Crystal & Space group & Functional & Mean atomic volume [Å3/atom] \\
\hline
Mg3Y3AgCuZn & P-6, No. 174 & PET-OMat-S (machine-learned potential) & 22.6 \\
Cd3Se2Te & P2/m, No. 10 & PBEsol & 24.0 \\